Calculated properties

Compound  Case  Theory  Remark  TS bond length of the new In-O bond [Å]  TS bond length of the new C-Zr bond [Å]  TS bond length of the scissile In-C bond [Å]
clean (-111) face of m-ZrO₂  reaction InMe3 → InMe2* + Me* (dissociative adsorption), in-plane supercell area of 1.33 nm²  r2SCAN+rVV10  the saddle may be that of another motion  2.07  2.31  3.02